{"compound": "C4 Sb1 Tl1 Zr5", "space_group": "P-6m2, hexagonal", "method": "r²SCAN", "enthalpy of formation [eV atom⁻¹]": -0.86}
{"compound": "L12 GdAl3", "system": "(221) slab", "method": "r²SCAN", "E_surf [J/m2]": 1.14}
{"compound": "Cs1 Cu1 Te4 W1", "space_group": "I-4, tetragonal", "method": "r²SCAN", "ε_elec from r2SCAN": 7.70}
{"compound": "Co2 Fe1 Pt6", "space_group": "P-31m, trigonal", "method": "r²SCAN", "theoretical energy gap [eV]": 0.00}
{"compound": "HfReN3", "space_group": "Cmcm", "system": "(023) surface", "method": "r²SCAN", "remark": "perhaps lowered by a distortion", "E_surf [J/m2]": 1.35}
{"compound": "Ag2BiBr2F3", "space_group": "C2/m", "method": "HSE", "theoretical energy gap [eV]": 2.99}
{"compound": "Au1 Cs7 I8 O48 Sn8", "space_group": "C2, monoclinic", "method": "r²SCAN", "bulk elastic modulus [GPa]": 52}
{"compound": "Ir1 Ni2 Pt2", "space_group": "I4mm, tetragonal", "system": "(105) slab", "method": "r²SCAN", "r²SCAN ΔE_ads(F) [eV]": -0.29}
{"compound": "Bi12 Ca16 S20 Sc15 Ta1", "space_group": "R3m, rhombohedral", "system": "(01-18) slab", "method": "r²SCAN", "molecular H2 adsorption energy (DFT, r2SCAN) [eV]": -0.42}
{"compound": "LiY3Sc4Si3Te", "space_group": "P4/nmm", "method": "r²SCAN", "bulk elastic modulus [GPa]": 64}
{"compound": "As3 Ca2 Sr3", "space_group": "P6_3/mcm, hexagonal", "method": "r²SCANh", "remark": "the magnetic order is undecided", "magnetic moment per atom [μB per atom]": 0.12}
{"compound": "In1 La8", "space_group": "I4/mmm, tetragonal", "method": "r²SCAN", "magnetic moment per atom [μB per atom]": 0.03}
{"compound": "Cl3 Pb1 Tl1", "space_group": "Pnma, orthorhombic", "method": "r²SCAN+rVV10", "magnetic moment per atom [μB per atom]": 0.00}
{"compound": "Ge1 Hf3", "space_group": "P4_2/n, tetragonal", "system": "(210) slab", "method": "r²SCAN", "work function Φ [eV]": 3.56}
{"compound": "O1 Pd1 Si1 Th1", "space_group": "P4/nmm, tetragonal", "method": "GGA-PBEsol", "density [g/cm^3]": 9.53, "energy above the convex hull of competing phases [meV per atom]": 154, "electronic density of states at the Fermi level N(EF) [per eV per atom]": 0.49}
{"compound": "Ca3Si2Te6", "space_group": "P-31c", "system": "(10-10) surface", "method": "r²SCAN", "E_surf [J/m2]": 0.46}